{"compound": "Pd2Si", "space_group": "P-62m", "system": "dissolved Ge, chemical-potential range limited by precipitation of the pure elements or by vacancies forming spontaneously, without other compounds as competing phases", "method": "optB86b-vdW on r2SCAN geometries", "remark": "the same calculation in r2SCAN missed its lab check; this route is in doubt", "activation energy for Pd-vacancy-mediated diffusion at equilibrium under Pd-rich conditions, referenced to the most stable site [eV]": 5.80, "activation energy for Pd-vacancy-mediated diffusion at equilibrium under Si-rich conditions, referenced to the most stable site [eV]": 1.77}